Formula; Symmetry; System; Theory; Remark; Result
the aqueous oxidation of the Si-H bond of SiH(SiH3)2-H (a cluster model of silicon) by HO2⁻; -; 2 further explicit waters, etchant at 1 mol/L, multistep oxidation; ωB97M-V/SMD//B3LYP-D4; this method missed its lab check; "Gibbs energy change ΔG for forming the prereaction complex from the separated reactants at 25 °C 28.2 kJ/mol; activation free energy from the separated reactants to the first transition state (Si–O bond formation) at 25 °C 31.9 kJ/mol; ΔG(separated reactants → intermediate adduct) at 25 °C 26.6 kJ/mol; G(product complex) − G(separated reactants) at 25 °C -408.9 kJ/mol"
amorphous 1:2:1 indium-gallium-zinc oxide; -; "Zn atom (neighbours O at 1.93, 2.05 and 2.31 Å; H at 1.60 Å; nearest metal Ga at 2.83 Å; 1.6 Å from the defect) at interstitial H (charge -1; as H on metal; nearest metals Zn at 1.6 Å, Zn at 1.8 Å, Zn at 2.9 Å, In at 3.3 Å and Ga at 3.5 Å)"; r2SCAN ΔSCF; "not checked against measurements; a learned potential made the glass; usually not the lowest form at this charge; includes a lasting rearrangement of the glass; without the cell's charged background, about 0.2 eV higher per unit of positive charge"; XPS chemical shift ΔEb of the Zn 2p level relative to its mean in the defect-free film 0.46 eV
amorphous 2:1:3 indium-gallium-zinc oxide; -; "Ga atom (bonded to 4 O; to 5 O without the defect; 2.34 Å from the defect) at an O vacancy holding one H (charge +1; as H on metal; the missing O was bonded to 1 In, 1 Ga and 2 Zn; nearest metals Zn at 1.8 Å, Zn at 1.9 Å, In at 2.2 Å, Ga at 2.3 Å and Zn at 3.4 Å)"; r²SCAN; "not checked against measurements; a learned potential made the glass; without the cell's charged background, about 0.2 eV higher per unit of positive charge; with the core hole its sign may differ"; "initial-state chemical shift of the Ga 1s binding energy from its mean in the defect-free film 0.48 eV; initial-state ΔBE(Ga 1s) vs. the same atom without the defect 0.41 eV"
bare anatase TiO2(101) slab; -; "etch step *OH + *OH → *O + H2O(g) (H2O forming from OH and a neighbouring OH; once the site has reacted with 2 HBr), 1.16 nm² supercell"; transition-state theory on r2SCAN+rVV10; "not checked against measurements; the initial surface may have a lower form; the products lie above the transition state"; "log (base 10) of the elementary rate constant for barrier crossing, in 1/s, at a temperature of 25 °C -0.7; log (base 10) of the elementary rate constant for barrier crossing, in 1/s, at a temperature of 250 °C 4.9; log (base 10) of the elementary rate constant for barrier crossing, in 1/s, at a temperature of 600 °C 7.8"
wurtzite AlN; P63mc; Ge on Al's site next to interstitial H, charge +1, spin 1/2, about Cs symmetry, nucleus: Ge with 4 N at 1.87 Å, part of the defect, 2.52 Å from the atom with the most spin; r2SCAN on HSE06 geometries; "this charge is never the stable one; the isotropic part lacks core polarization"; "a_iso(⁷³Ge) -3.55 MHz; ⁷³Ge axial hyperfine parameter b (defined by A∥ = a + 2b) -0.27 MHz"
m-Hf0.5Zr0.5O2 (space group P21/c) with substitutional Gd at 6.25% and Ge at 3.12% of cation sites plus charge-compensating vacancies at 1.56% of O sites; -; unstressed, disorder represented by a single Zr15Hf14Gd2GeO63 quasirandom cell; r2SCAN+rVV10; -; average first-shell bond length of Gd 2.285 angstrom
third transition state in the aqueous cleavage of the Si-H bond of SiF3-H by water (helped by NH3); -; "3 further explicit waters, etchant at 1 mol/L, associative path; at this point: Si-H breaks and 3 H transfers"; B3LYP-D4/C-PCM; -; "internuclear distance of the scissile Si–H bond to the leaving group 1.642 angstrom; imag. freq. (abs. value) 781 cm^-1"
zinc-blende InAs; F-43m; Gd on In's site, neutral, 1e20 defects/cm³; PBEsol (partly with r2SCAN force constants) + T-matrix and Boltzmann transport; "the same calculation in r2SCAN missed its lab check; the host's gap nearly or wholly closes in this functional"; "κ_lat at 300 K with the defects modeled as pure mass disorder 18.7 W m-1 K-1; lattice thermal conductivity κL at 300 K including only the force-constant perturbation of the defect 10.9 W m-1 K-1"
monoclinic ZrO2; -; Ga–Nb complex (Ga_Zr–Nb_Zr), ground-state configuration in each charge state; DD-r2SCAN; "the pair may not be bound; its two charges lie on unlike sites or axes; not checked against measurements"; "(1−/2−) double acceptor level above the valence band 4.98 eV; rate of change with pressure of ET − EV for the (-1/-2) level 25 meV/GPa; pressure coefficient of EC − ε(-1/-2) -24 meV/GPa"
otherwise clean Ge(001)-2×1; -; "reaction Ga(CH3)2* → GaCH3* + CH3* (decomposition of an adsorbed fragment; the group's CH3 moves to a surface Ge atom that is three or more bonds from its site, and its Ga atom bonds to a surface Ge atom that is bonded to its site) at neighbouring atoms of two dimers in one row (Ge-Ga(CH3)2 and Ge-CH3), 2.56 nm² cell"; RPBE//r2SCAN+rVV10; "r2SCAN+rVV10 missed its lab check on barriers; a lower path may exist; the surface rearranged as it relaxed"; "ΔE‡ 0.71 eV; reverse barrier height Eb,rev 0.92 eV"
gas-phase ion-pair formation e⁻ + C5Me5H → C9H13⁺ (SMILES CC1=C(C)C(C)=C(C)[CH]1) + CH3⁻ + e⁻; -; parent molecule: pentamethylcyclopentadiene; CCSD(T)//ωB97X-D3(BJ); "not checked against measurements; a ground state's spin is unsure"; minimum energy thermochemically required for the reaction at 0 K 10.15 eV
GaAs (F-43m) with Ti on 3.12% of the Ga sites (6.9×10²⁰ cm⁻³); -; periodic array of neutral dopants, at the undoped r2SCAN lattice, site symmetry -42m, no spin-orbit coupling; LAK on r2SCAN geometries; "not checked against measurements; another form is close in energy, and other methods may prefer it"; "CBM weight on Ti 0.1 %; CBM spin splitting (minority − majority) 0.002 eV"
orthorhombic Si2 Zr1; Cmcm, orthorhombic; freestanding 1.83-nm-thick (001)-oriented thin film, 10-layer slab at 300 K, current in the [1-10] direction; PBEsol on rescaled r2SCAN geometries; not checked against measurements; "G_ball/W (ΔEF = -0.2 eV) 6.43 G₀/nm; G_ball/W (ΔEF = -0.1 eV) 5.88 G₀/nm; G_ball/W (ΔEF = +0.1 eV) 2.62 G₀/nm; G_ball/W (ΔEF = +0.2 eV) 1.75 G₀/nm"
hexagonal GeO2; -; B incorporated on the Ge sublattice (B_Ge), charge -1, C2 symmetry, local vibrational mode: the 3rd highest of 4, in a phonon gap; RPBE at r2SCAN's lattice; its lab check passed, but had no case like this; harmonic wavenumber 745 cm^-1
clean monoclinic HfO2(001) slab; -; "surface Hf atom (bonded to 6 O; 0.8 Å below the adsorbate-free surface's top heavy atom) beside intact adsorbed B2H6, surface concentration Γ = 0.95 nm⁻²"; r2SCAN on r2SCAN+rVV10 geometries; "the surface is metastable, as it has a lower form; at best metastable, as a reacted form is lower; a bond of the surface opens"; "ground-state partial charge on Hf from Bader analysis 2.65 e; final-state Bader charge of Hf, including the core-hole charge 2.78 e"
amorphous In-Ga-O with In:Ga = 3:1; -; "O atom (bonded to 3 In and 1 Ga; 3.93 Å from the defect) at an O vacancy holding two H (charge 0; as two H on metals; the missing O was bonded to 3 In and 1 Ga; nearest metals In at 2.1 Å, Ga at 2.2 Å, In at 2.3 Å, In at 2.4 Å and In at 3.3 Å)"; HSE06 on r2SCAN geometries; "such values missed their lab check; a learned potential made the glass"; ¹⁷O QCC (C_Q) -3.51 MHz